Simulation summary

Crystal & Space group & Case & Functional & Remark & Energy of substitution [eV] \\
\hline
ordered Sn$_{0.1}$Si$_{0.4}$Ge$_{0.5}$ & No. 8 & Sb substitutional on Si (site 4 of 4), on 1 of 12 sublattice sites & PET-OMAD-S (machine-learned potential) & - & 0.68 \\
Na1 Pd3 & No. 139 & Pt substitutional on Pd (site 1 of 2), on 1 of 24 sublattice sites & PBEsol & - & -0.07 \\
S2 Se2 Ti1 Zr1 & No. 156 & Br substitutional on S (site 3 of 4), on 1 of 12 sublattice sites & r2SCAN+rVV10 & doubtful: it includes the strain energy of another functional's geometry & 0.01 \\
Al2 C3 Zr5 & No. 12 & Hf substitutional on Zr (site 3 of 3), on 1 of 15 sublattice sites & PBE & doubtful: it includes the strain energy of another functional's geometry & -0.19 \\
hexagonal LaCl$_3$ & - & Br substitutional on Cl, on 1 of 18 sublattice sites & PBEsol & doubtful: it includes the strain energy of another functional's geometry & 0.40 \\
3C-SiC & - & P substitutional on Si, on 1 of 16 sublattice sites & PBEsol & doubtful & 1.48 \\
ordered Mg$_{0.5}$Cd$_{0.5}$Cl$_2$ & No. 12 & Li substitutional on Cd, on 1 of 6 sublattice sites & PBE+D3(BJ) & - & 0.50 \\
ordered Sc$_{0.75}$In$_{0.25}$N & No. 166 & Pb substitutional on In, on 1 of 4 sublattice sites & PBEsol & - & 2.34 \\
In3 N7 Sc4 & No. 12 & Sn substitutional on In (site 1 of 2), on 1 of 6 sublattice sites & r2SCAN & - & 1.16 \\
CuAu-ordered Ga$_{0.5}$Al$_{0.5}$As & - & Se substitutional on As, on 1 of 16 sublattice sites & PBEsol & - & 0.40 \\
Lu2 Nb1 O8 Ta1 & No. 3 & N substitutional on O (site 2 of 4), on 1 of 16 sublattice sites & SevenNet-l3i5+D3(BJ) (machine-learned potential) & - & 4.97 \\
In1 N4 Sc2 Y1 & No. 119 & Se substitutional on N (next to 1 In, 3 Sc and 2 Y), on 1 of 16 sublattice sites & r2SCAN & - & 3.04 \\
Li8 O1 S3 & No. 221 & P substitutional on O, on 1 of 4 sublattice sites & r2SCAN & doubtful: it includes the strain energy of another functional's geometry & 4.40 \\
Al1 As1 Bi1 In1 & No. 160 & Ge substitutional on As, on 1 of 7 sublattice sites & PET-OMat-S (machine-learned potential) & - & 0.92 \\
NaFeAs & P4/nmm & Cd substituting for Na, 1 in 8 & SevenNet-l3i5 (machine-learned potential) & - & 0.68 \\
Pd2AuSn2 & P3m1 & Al substituting for Sn (6-fold site), 1 in 12 & PET-OMAD-S (machine-learned potential) & - & -0.65 \\
Au1 Be1 & No. 198 & In substitutional on Au, on 1 of 16 sublattice sites & MACE-MPA-0 (machine-learned potential) & - & 1.03 \\
C3 Ge1 Si3 Sn1 & No. 156 & Al substitutional on Ge, on 1 of 4 sublattice sites & r2SCAN & - & 0.14 \\
beta-HGaO$_2$ & No. 31 & Mg substitutional on Ga, on 1 of 8 sublattice sites & rSCAN & doubtful: it includes the strain energy of another functional's geometry & 0.50 \\
α-Fe & - & Mo substitutional, on 1 of 32 sublattice sites & MACE-MPA-0 (machine-learned potential) & - & 0.16 \\
S2 Se2 Ta1 W1 & No. 156 & P substitutional on S (next to 3 Ta), on 1 of 8 sublattice sites & PET-OMat-S (machine-learned potential) & doubtful: it includes the strain energy of another functional's geometry & 1.76 \\
Au1 Mn1 & No. 221 & Cu substitutional on Mn, on 1 of 16 sublattice sites & MACE-MPA-0 (machine-learned potential) & not the ground state & -0.07 \\
Ge3Si3N8 & P-6 & Ga substituting for Ge, 1 in 6 & PET-OMat-S+D3(BJ) (machine-learned potential) & - & 0.65 \\
rocksalt AgCl & No. 225 & S substitutional on Cl, on 1 of 16 sublattice sites & PET-MAD-S 1.6+D3(BJ) (machine-learned potential) & - & 0.91 \\
ordered Ga$_{0.5}$Al$_{0.5}$N & No. 6 & C substitutional on N (site 6 of 6), on 1 of 12 sublattice sites & PBE & doubtful: it includes the strain energy of another functional's geometry & 3.34 \\
Sn3Ge4Si3 & Cm & Al substituting for Si (site 2 of 3), 1 in 9 & LDA & doubtful: it includes the strain energy of another functional's geometry & 0.15 \\
HfTiC2 & R-3m & Ta substituting for Ti, 1 in 7 & PBE & doubtful: it includes the strain energy of another functional's geometry & -0.23 \\
Al1 Ga2 In1 O6 & No. 146 & Sn substitutional on In, on 1 of 4 sublattice sites & PBE+D3(BJ) & doubtful: it includes the strain energy of another functional's geometry & 1.64 \\
C2 Hf5 N3 & No. 12 & O substitutional on N (site 2 of 2), on 1 of 9 sublattice sites & PBEsol & doubtful: it includes the strain energy of another functional's geometry & -1.15 \\
Zn2Al3 & C2/m & Hg substituting for Zn, 1 in 14 & revPBE & doubtful: it includes the strain energy of another functional's geometry & -0.23 \\
C1 Ge1 Si2 & No. 156 & Sb substitutional on Ge, on 1 of 9 sublattice sites & PBEsol & - & 1.58 \\
Pd1 Pt3 Si4 & No. 6 & Ag substitutional on Pd, on 1 of 4 sublattice sites & MACE-MPA-0 (machine-learned potential) & - & 2.12 \\